Ni3(HNO3)2(NO3)6(100) surface in P21/c | r²SCAN+U+rVV10 | ionization potential (IP) 7.8 eV
BiV3O9 in C2221, (010) surface | r²SCAN+rVV10 (remark: about 0.5 eV less on a face of like energy; a learned potential puts a cut that couldn't be used 0.06 J/m² lower) | electron affinity at the semilocal level 6.23 eV | IE (semilocal DFT) 9.09 eV
BaLaPd2 in P21/m | r2SCAN | bulk modulus B0 45 GPa
AlGeAsO6 in Pc | r²SCAN+rVV10 | bulk modulus B0 252 GPa
Sc6In2N5 in P63/mmc, (0001) surface | r²SCAN+rVV10 | surface energy per unit area 0.9 J/m^2
BCN in Pm | r²SCAN+rVV10 | average volume per atom 9 Å3/atom
TiNb3C4 in Cmmm | r2SCAN | ρ_calc 7.08 g cm⁻³ | decomposition energy (negative if stable) 1 meV/atom | E_coh 7.55 eV atom⁻¹ | electronic DOS g(EF) 0.36 per eV per atom
PbAs4O12 in R-3 | r2SCAN | bulk modulus B0 57 GPa
cadmium pyrotantalate (Cd2Ta2O7) in Fd-3m, (211) face | r2SCAN | surface energy per unit area 1.6 J/m^2
TlSmS2 in R-3m | r²SCAN+rVV10 (remark: 4f moments left out) | net magnetic moment μ 0.0 μB per atom
HgGa4As4Se in R3m | the study of doping limits (r²SCAN+rVV10, against HSE06's band edges) | n-type doping limit below the conduction band minimum 0.05 eV | p-type dopability limit above the valence band edge 0.54 eV | higher of the two doping limits, each measured into the gap from its band edge 0.54 eV
K2ZrO2(O2) in P-1 | an optimally tuned hybrid (PBE-based, with a spin-orbit correction) | offset of the lowest direct gap above the band gap, calculated with the optimally tuned hybrid 0.06 eV
Ba2CoRuO6 in P63/mmc | r2SCAN | maximum local moment m_max 2.72 Bohr magnetons | μ_0M_s 0.00 T | magnetic energy difference ΔE = E_other − EFM (lowest-energy other order) -98 meV per magnetic atom
ScHfGe(001) surface in I4/mmm | r2SCAN | surface energy per unit area 1.0 J/m^2
SrAl2Si3S10 in P4/mcc | r²SCAN+rVV10, for its lowest face | E_surf 0.32 J/m^2 | ionisation energy (IE) for this crystal face 4.99 eV
CeZr2C2N in P4/nmm | r2SCAN | ρ_calc 7.08 g cm⁻³ | decomposition energy (negative if stable) 57 meV/atom | E_coh 7.07 eV atom⁻¹ | electronic DOS g(EF) 0.40 per eV per atom